BiAgSr<sub>2</sub> (space group Fm-3m, cubic), neutral Sr vacancy (V<sub>Sr</sub>), 32 atoms per supercell, pure elements as reference; PET-OMAD-S (machine-learned potential); E<sub>f</sub> 2.07 eV
Ti<sub>2</sub>As (space group P31m, trigonal), neutral As vacancy (V<sub>As</sub>) (site 2 of 2), 54-atom supercell, As-rich conditions; r2SCAN+D3(BJ); E<sub>f</sub> 3.68 eV